| compound | symmetry | method | result |
|---|---|---|---|
| Zr2SnO2 | I4/mmm | r2SCAN+rVV10 | bulk modulus K 145 GPa |
| Ag2HgSnTe3S | Cm | HSE06+D3 | total magnetic moment per atom 0.00 μB/atom |
| ordered Ge0.125Si0.875 | P-43m | the study of doping limits (r2SCAN, against HSE06's band edges) | n-type doping limit below the conduction band minimum -1.38 eV; p-type doping limit relative to the valence band maximum -1.45 eV; doping limit (lesser of n-type and p-type) -1.45 eV |
| ZnNiAs2O7 | P21/c | r2SCAN+U | shear modulus 44 GPa; elastic modulus 118 GPa |